First-principles data

[AM05] orthorhombic Ba2Pd4SbBi3 in #21: density of states N(E) averaged over approximately EF ± 0.4 eV = 0.512 states/eV per atom
[DFT-PBEsol] Mg5Cu4Zn in P4/mmm, (110) surface, 8.8 Å film (remark: doubtful: the differences between the cells may be largely numerical noise or rounding): workfunction = 3.88 eV
[DFT (LDA)] trigonal In3CuAg4(11-20) in #156, d_slab = 4.6 Å (remark: doubtful: it includes the strain energy of another functional's geometry): surface formation energy = 1.07 J/m2
[r2SCAN+SOC] trigonal ZnCuPtY3Mg3 in #143, Pt_Mg× defect, 27-site supercell: density of states N(E) averaged over approximately EF ± 0.4 eV = 0.701 states/eV per atom
[HSE12s] In5Ti2, thin (100)-oriented layer, approx. thickness 10 Å, Cd instead of the outermost In (remark: doubtful): density of states N(E) averaged over approximately EF ± 0.2 eV = 0.418 states/eV per atom
[DFT-PBEsol] orthorhombic Ti2BN(100) in #63, d_slab = 4.7 Å: density of states N(E) averaged over approximately EF ± 0.2 eV = 0.726 states/eV per atom
[PBEsol+DMFT] trigonal CrW2Se4Te2 in #156 (remark: not the ground state): largest local d moment surviving at long times in the paramagnet = 0.153 μ_B, largest instantaneous d-shell magnetic moment = 2.127 μ_B
[MACE-MPA-0 (machine-learned potential)] Ge4Sn2STe5 in Cm (remark: doubtful): cell volume per atom = 28.9 Å³ per atom
[DFT (r2SCAN)] trigonal TiHfP in #157, Zr_Hf defect, site fraction 1/9: substitution energy = -0.27 eV
[r2SCAN+D3(BJ)-ATM] Rb2AgAsS4 in P-1, P substituting for S (site 3 of 4), 1 in 16: theoretical E_gap (HOMO-LUMO) = 0.667 eV
[hybrid DFT (HSE06)] monoclinic Mo6TaTi2 in #12, Va_Ti× defect, 27-site supercell: density of states N(E) averaged over approximately EF ± 0.4 eV = 0.624 states/eV per atom
[BEEF-vdW] tetragonal GaMgCa6 in #139, Va_Mg× defect, 32-site supercell: density of states N(E) averaged over approximately EF ± 0.4 eV = 0.950 states/eV per atom
[DFT (r2SCAN)] tetragonal Al3P2As in #115, Va_Al× defect (site 1 of 4), 48-site supercell (remark: doubtful): total spin moment ms of the cell = 0.111 μ_B, largest local spin magnetic moment μ_spin = 0.016 μ_B
[HSE12] tetragonal CoRhSrAs2(100) in #119, d_slab = 3.9 Å: magnetic moment = 0.40 μ_B/atom
[PBEsol+DMFT] tetragonal VTiAs(100) in #129, d_slab = 10.6 Å: theoretical bandgap = 0.00 eV
[DFT (r2SCAN)] orthorhombic Al4Co2Ru3Ta(010) in #38, d_slab = 4.2 Å: magnetic moment = 0.36 μ_B/atom
[PBEsol+DMFT] tetragonal FeRuLaSi2 in #119: largest local d moment surviving at long times in the paramagnet = 0.388 μ_B, largest instantaneous d-shell magnetic moment = 1.761 μ_B, QP mass enhancement = 1.301
[DFT (r2SCAN)] monoclinic Ag2GeTe3(010) in #9, d_slab = 6.7 Å: ⟨dNN⟩ = 2.624 Å, height difference between the highest and lowest nuclei in the film = 5.227 Å, closest atom–atom distance = 2.537 Å
[hybrid DFT (HSE06)] triclinic ordered Mg0.75Cd0.25TiN2 in #1: cell volume per atom = 12.7 Å³ per atom
[DFT-PBEsol] orthorhombic SnMgBaAs2(100) in #36, d_slab = 6.8 Å: workfunction = 3.53 eV
[DFT-PBEsol] orthorhombic Al6Ir3Co3Ta4 in #42: magnetic moment = 0.07 μ_B/atom
[PET-OMAD-S (machine-learned potential)] rhombohedral NbTa2P3 in #155 (remark: without LO-TO splitting): top zone-centre optical mode = 376 cm⁻¹
[hybrid DFT (HSE06)] Mn2TiS6, Va_S× defect (next to 2 Mn and 1 Ti) in a sheet, 27-site supercell (remark: doubtful: the run may have ended in a false, metastable or unconverged electronic or spin state): EA = 5.33 eV
[DFT-PBEsol] La3Pd5Si in C2/m, Co substituting for Pd (12-fold site), 1 in 20: substitution energy = 1.53 eV